compound	space group	method	in-plane strain for the best simple symmetry-conserving match to (111)-oriented SrTiO$_3$ [%]
rhombohedral Al$_{31}$SiO$_{48}$	R3, no. 146	r2SCAN	0.3